| Formula | Symmetry | System | Theory | Remark | Result |
|---|---|---|---|---|---|
| reaction Mo((CH3)3CN)2(N(CH3)2)2(g) + 3 SiH2I2(g) → MoSi2(s) + 2 (CH3)3CNH2(g) + 2 CH3NCH2(g) + SiI2(g) + 4 HI(g) | - | - | rev-vdW-DF2 | this method missed its lab check, putting depositions too far uphill | reaction energy (electronic) 3.00 eV; Gibbs free energy of reaction at 200 °C and 1 bar partial pressure of each gas -0.45 eV; Gibbs free energy of reaction at 300 °C and 1 bar partial pressure of each gas -1.12 eV; Gibbs free energy of reaction at 400 °C and 1 bar partial pressure of each gas -1.80 eV |
| Ti_2 on NH-terminated TiN(111), NH filling every site of the next N layer | - | lowest energy found, reactions with the surface allowed | r2SCAN+rVV10 | it reacts with the surface, and a lower structure may well be missing; an idealized termination | net Hirshfeld spin moment of the cluster 0.0 μB |
| CuAu-I ordered In0.5Ga0.5As | - | Sn_In–V_Ga center, ordered alloy, ground-state structure in each charge state | HSE06 | not checked against measurements | formation enthalpy change ΔHf of the defect (q = -1, EF = E_VBM) at -1.5% hydrostatic volumetric strain -88 meV; formation enthalpy change ΔHf of the defect (q = -1, EF = E_VBM) at +1.5% hydrostatic volumetric strain 62 meV; ΔE_form (-2% biaxial strain, (001) plane, q = -1, EF at VBM) -157 meV; ΔE_form (+2% biaxial strain, (001) plane, q = -1, EF at VBM) 2 meV; strain-induced shift in formation energy for the lowest-energy defect orientation, uniaxial stress along tetragonal [100], -1% strain, q = -1, EF = E_VBM -75 meV; strain-induced shift in formation energy for the lowest-energy defect orientation, uniaxial stress along tetragonal [100], +1% strain, q = -1, EF = E_VBM -24 meV |
| amorphous In-Ga-Zn oxide (In:Ga:Zn = 1:3:2) | - | Ga atom (bonded to 4 O; 2.78 Å from the defect) at an O vacancy (charge +2; the missing O was bonded to 2 In and 1 Ga; nearest metals In at 2.2 Å, Ga at 2.8 Å, In at 3.0 Å, Zn at 3.2 Å and Ga at 3.3 Å) | r2SCAN | not checked against measurements; a learned potential made the glass; without the cell's charged background, about 0.2 eV higher per unit of positive charge; with the core hole its sign may differ | initial-state gallium 1s core-electron binding energy minus its mean value in the film without defects 0.12 eV; initial-state Ga 1s core-level binding energy shift relative to the same atom in the defect-free structure 0.48 eV |
| Ru_Sc substitutional defect at the Al3Sc(111)/Ti(0001) coincidence-lattice interface | - | areal solute density 1/0.87 nm⁻², commensurate 1:4 surface cells, θ = 0°, ε(Ti) = -1.6%, -1.6% | RPBE | not checked against measurements; an idealized interface, with no sites tried inside the Ti | solute binding energy at the most stable site relative to a substitutional site in bulk Al3Sc, negative if bound -1.30 eV |
| bare InAs(110) | - | band of the antisymmetric Hf-Cl stretch of Cl bonded to Hf (one mode per cell) at the reacting site after the step HfCl4 → HfCl3* + Cl*, 1.6 nm² cell | r2SCAN+rVV10 | noisy force constants; the product may have lower forms | harmonic frequency 360 cm^-1 |
| gas-phase protolysis Cu(P(CH3)3)Cp + N2H4 → Cu(P(CH3)3)(NH2NH) + CpH | - | - | transition-state theory with Eckart tunneling on PW6B95-D3(BJ)//ωB97X-D3(BJ) | the same calculation in ωB97M-V missed its lab check on rates | log₁₀[k∞(100 °C)/(cm³ molec⁻¹ s⁻¹)] -28.7; log₁₀[k∞(200 °C)/(cm³ molec⁻¹ s⁻¹)] -25.8; log₁₀[k∞(300 °C)/(cm³ molec⁻¹ s⁻¹)] -23.8; log₁₀[k∞(400 °C)/(cm³ molec⁻¹ s⁻¹)] -22.4 |
| wurtzite AlN | P63mc | B on Al's site next to Zr on Al's site, charge -1, Cs symmetry, local vibrational mode: the 2nd highest of 2 | PBEsol at r2SCAN's lattice | may lie within the host's longitudinal optical band | harmonic vibrational frequency 939 cm^-1 |
| Ge(100)-(2×1) with each dimer capped by two Cl, one per atom, plus 12.5 adsorbed O per nm² | - | reaction O(g) → O(surface), 1.28 nm² surface cell | rev-vdW-DF2//r2SCAN+rVV10 | r2SCAN+rVV10 missed its lab check on metals; a rebuilt layer, which a real surface needn't reach | mean reaction energy between zero coverage and this coverage -5.47 eV |
| antipolar orthorhombic (Pbca) Hf0.5Zr0.5O2 with Y on 6.25% of the cation sites and Ta on 6.25% of the cation sites | - | clamped to the polar phase's (001) plane at 0% biaxial strain, in its own lowest orientation, one quasi-random Hf14Zr14Y2Ta2O64 cell | HSE06 on r2SCAN+rVV10 geometries | not checked against measurements | total energy relative to the ferroelectric orthorhombic (Pca2_1) film -8.4 meV per formula unit |
| (101) surface of α-cristobalite SiO2 with 4.9 Q³ silanols per nm² | - | reaction O-SiHCl2* + O → O-SiCl2* + OH (hydrogen abstraction by a radical; following O-H* + SiHCl3 → O-SiHCl2* + HCl; the grafted Si is bonded to one O of the surface), 1.63 nm² supercell | RPBE//r2SCAN+rVV10 | not checked against measurements | reaction energy at the best site found, after byproduct desorption and relative to the separated reactants -0.74 eV |
| tetragonal Al1 N2 Ti1 | I41/amd, #141 | Ga diffusing interstitially, atomically ordered alloy | r2SCAN | - | QTAIM (Bader) net atomic charge of Ga at the saddle point 1.13 e; Ga magnetic moment at the saddle point 0 μB; relaxation volume at the saddle point 22.1 Å³; nearest gallium-nitrogen distance at the transition state 1.81 Å; nearest gallium-aluminum distance at the transition state 2.08 Å; nearest gallium-titanium distance at the transition state 2.23 Å |